wurtzite GaN (space group P63mc), Ag on Ga's site, charge 0, spin 1, about Cs symmetry, nucleus: N with 3 Ga at 1.93 to 1.95 Å and 1 Ag at 2.18 Å, with the most spin, mean of 2 alike / hybrid DFT (HSE06) / principal ¹⁴N hyperfine value (smallest in size) 3.07 MHz / principal ¹⁴N hyperfine value (middle in size) 4.24 MHz / principal ¹⁴N hyperfine value (largest in size) 37.8 MHz / core-polarization part of the isotropic ¹⁴N hyperfine coupling -12.1 MHz
monoclinic ZrO2 (space group P21/c), Ga on Zr's site next to N on O's site, charge +1, spin 1/2, on the O site with 3 Zr at a mean 2.09 Å, about C1 symmetry, nucleus: N with 1 O at 1.38 Å, 1 Ga at 1.93 Å and 2 Zr at 2.23 to 2.95 Å, part of the defect and with the most spin / hybrid DFT (HSE06) (remark: this charge is never the stable one) / principal ¹⁴N hyperfine value (smallest in size) -5.09 MHz / principal ¹⁴N hyperfine value (middle in size) -8.05 MHz / principal ¹⁴N hyperfine value (largest in size) 117 MHz / core-polarization part of the isotropic ¹⁴N hyperfine coupling -41.4 MHz
h-BN, V_{N}–Be_{B} center, at the measured lattice, charge -1, spin 1/2, about C2v symmetry, nucleus: N with 3 B at 1.44 to 1.45 Å, 4.09 Å from the atom with the most spin, mean of 2 alike / hybrid DFT (HSE06) / principal ¹⁴N hyperfine value (smallest in size) 1.09 MHz / principal ¹⁴N hyperfine value (middle in size) 1.11 MHz / principal ¹⁴N hyperfine value (largest in size) 2.31 MHz / core-polarization part of the isotropic ¹⁴N hyperfine coupling -0.32 MHz
AlN, V_{N}–Ge_{Al} center, charge +1, spin 1/2, about Cs symmetry, nucleus: N with 3 Al at 1.89 to 1.91 Å and 1 Ge at 1.93 Å, 1.93 Å from the atom with the most spin / hybrid DFT (HSE06) / principal ¹⁴N hyperfine value (smallest in size) 15.8 MHz / principal ¹⁴N hyperfine value (middle in size) 15.9 MHz / principal ¹⁴N hyperfine value (largest in size) 24.8 MHz / core-polarization part of the isotropic ¹⁴N hyperfine coupling -2.57 MHz